Simulation summary

According to r²SCAN+rVV10, the reaction Mg-O-H* + AlMe3 → Mg-O-AlMe2* + CH4 (next cycle's ligand exchange; following O-H* + MgCp2 → O-Mg(C5H5)* + CpH and then O-Mg(C5H5)* + H2O → O-Mg(OH)* + CpH; the grafted Mg is bonded to two O and one OH of the surface) on α-cristobalite SiO2(101) with 4.9 single silanols per nm² (1.63 nm² cell) (remark: the reference surface relaxed to a lower form; the starting fragment isn't quite the equation's; the surface rearranged as it relaxed; charges from the smooth valence density) has an effective Bader charge at the TS geometry of the O atom taking part in the reaction of -1.50 e, an effective Bader charge at the TS geometry of the H atom taking part in the reaction of 0.43 e, an effective Bader charge at the TS geometry of the Al atom taking part in the reaction of 2.34 e and an effective Bader charge at the TS geometry of the C atom taking part in the reaction of -0.47 e.